First-principles data

compound	symmetry	case	theory	remark	ΔE_f [eV]	experimental value
4H-Ge	-	neutral lattice vacancy (V_{Ge}) (site 1 of 2), 32-atom host supercell, chemical potentials taken from the elemental phases	r2SCAN	doubtful	2.53	-
trigonal GeSb4Te7	-	neutral Sb antisite on the Te site (Sb_{Te}) (site 2 of 4), 36-atom host supercell, chemical potentials taken from the elemental phases	rev-vdW-DF2	-	0.45	-
In2AlAs2Sb	Imm2	neutral Sb vacancy (V_{Sb}), 30-atom host supercell, chemical potentials taken from the elemental phases	PET-OMat-S (machine-learned potential)	-	1.96	-
titanium nickel silicide TiNiSi2	P4/mmm	neutral Ni antisite on the Si site (Ni_{Si}), 32-atom host supercell, chemical potentials taken from the elemental phases	PBE	-	-0.69	-
intermetallic Li2AuAgCd4	R3m	neutral Cd vacancy (V_{Cd}) (next to 1 Ag, 1 Au and 6 Li), 32-atom host supercell, chemical potentials taken from the elemental phases	PBE	-	0.67	-
tungsten chromium oxide WCrO4	P-421m	neutral Li interstitial (Li_{i}), 24-atom host supercell, chemical potentials taken from the elemental phases	r2SCAN	doubtful: it includes the strain energy of another functional's geometry	-0.94	-
Si2CN4	Aea2	neutral N antisite on the C site (N_{C}), 28-atom host supercell, chemical potentials taken from the elemental phases	PBEsol	-	2.55	-
aluminum gallium phosphide AlGaP2	P3m1	neutral Ga vacancy (V_{Ga}) (site 2 of 2), 32-atom host supercell, chemical potentials taken from the elemental phases	PBEsol	doubtful: it includes the strain energy of another functional's geometry	4.30	-
magnesium cadmium zinc oxide MgCdZn2O4	P3m1	neutral Zn antisite on the Cd site (Zn_{Cd}), 32-atom host supercell, chemical potentials taken from the elemental phases	LDA	doubtful: it includes the strain energy of another functional's geometry	-1.13	-
LiAlO2	P41212	neutral Al-on-Li antisite, 32-atom cell, from the pure elements	PBEsol	-	3.81	-
Ge5C	P-62m	neutral C-on-Ge antisite (next to 1 C), 36-atom cell, C-rich	rev-vdW-DF2	doubtful: it includes the strain energy of another functional's geometry	2.80	-
Si4GeC3	P-43m	neutral Ge interstitial, 32-atom cell, from the pure elements	PBEsol	-	2.96	-
Mg2GeSiN4	Pc	neutral Si-on-Ge antisite, 32-atom cell, from the pure elements	PBEsol	-	-2.26	-
Ga2SeS	P-3m1	neutral Ga antisite on the Se site (Ga_{Se}), 32-atom host supercell, chemical potentials taken from the elemental phases	PBE+D4	doubtful: it includes the strain energy of another functional's geometry	2.96	-
Cu2CdSiSe4	I-4	neutral Cd vacancy (V_{Cd}), 32-atom host supercell, chemical potentials taken from the elemental phases	PBEsol	-	1.51	-
lithium calcium magnesium silicide Li4CaMgSi2	R3m	neutral Mg vacancy (V_{Mg}), 32-atom host supercell, chemical potentials taken from the elemental phases	PBE	doubtful: it includes the strain energy of another functional's geometry	-0.01	-
YSeH	P-6m2	neutral Y vacancy (V_{Y}), 24-atom host supercell, chemical potentials taken from the elemental phases	PBE	-	8.80	-
Sn3GeSi2N8	Pm	neutral Si vacancy (V_{Si}) (site 1 of 2), 28-atom host supercell, chemical potentials taken from the elemental phases	PBEsol	-	10.32	-
GeSiCSn	Pm	neutral Si interstitial, 24-atom cell, from the pure elements	vdW-DF-cx	doubtful: it includes the strain energy of another functional's geometry	4.05	-
barium strontium titanium oxide Ba2SrTi3O9	P4mm	neutral Ti vacancy (V_{Ti}) (site 2 of 3), 30-atom host supercell, chemical potentials taken from the elemental phases	PBE	doubtful	14.66	-
lithium tantalum niobium oxide Li2TaNbO6	Amm2	neutral O vacancy (V_{O}) (next to 1 Li, 1 Nb and 1 Ta), 30-atom host supercell, chemical potentials taken from the elemental phases	PBEsol	doubtful: it includes the strain energy of another functional's geometry	5.83	-
intermetallic Li3Bi	P63/mmc	neutral Bi vacancy (V_{Bi}), 24-atom supercell, Li-rich conditions	PBEsol	-	0.74	-
fcc Rh	-	neutral lattice vacancy (V_{Rh}), 27-atom host supercell, chemical potentials taken from the elemental phases	MACE-MPA-0 (machine-learned potential)	-	1.93	Rh (Fm-3m): vacancy formation energy = 1.9 eV (from non-linear high-temperature specific heat, modulation calorimetry)
tungsten oxide WO3	P4/nmm	neutral O self-interstitial (O_{i}), 32-atom supercell, O-rich conditions	LDA	doubtful: it includes the strain energy of another functional's geometry	2.96	-
strontium nickel arsenide SrNi2As2	I4/mmm	neutral As vacancy (V_{As}), 25-atom host supercell, chemical potentials taken from the elemental phases	PBE	-	1.78	-
intermetallic MgY2	R32	neutral Mg vacancy (V_{Mg}), 24-atom supercell, Y-rich conditions	LDA	doubtful: it includes the strain energy of another functional's geometry	1.70	-
Al2PAs	P-4m2	neutral As vacancy (V_{As}), 32-atom host supercell, chemical potentials taken from the elemental phases	PET-OMat-S (machine-learned potential)	-	3.62	-
Be	P63/mmc	neutral B interstitial (B_{i}), 72-atom host supercell, chemical potentials taken from the elemental phases	PBEsol	doubtful	3.57	-
TiMoN2	C2/m	neutral N vacancy (next to 4 Mo and 2 Ti), 32-atom cell, from the pure elements	PBEsol	-	2.93	-
Ga2AlAs3	P21	neutral Al-on-As antisite (next to 1 Al and 3 Ga), 24-atom cell, from the pure elements	r²SCAN+D3(BJ)	doubtful: it includes the strain energy of another functional's geometry	3.03	-
platinum gallium aluminum phosphide Pt10GaAlP2	Pmmm	neutral P vacancy (V_{P}), 28-atom host supercell, chemical potentials taken from the elemental phases	PBEsol	-	3.40	-
Mo2S3Se	P3m1	neutral S vacancy (V_{S}) (site 2 of 3), 24-atom host supercell, chemical potentials taken from the elemental phases	MACE-MPA-0+D3(BJ) (machine-learned potential)	-	3.14	-